rev-vdW-DF2//r2SCAN+rVV10 gives the reaction MoF6 → MoF5* + F* at a full inhibitor layer of butylphosphonic acid (bound by BuPO3H2 + OH* → PC4H10O3* + H2O; 3.4 per nm²), less one molecule per cell, on a-SiO2 slab with 4.1 surface OH per nm² (1.45 nm² cell) (remark: not checked against measurements; an unconfirmed saddle; one patch of a glass that a learned potential made; the slab has a lower form) a ΔETS (vs. separated reactants) of 0.81 eV and an activation barrier from the adsorbed state of 1.58 eV.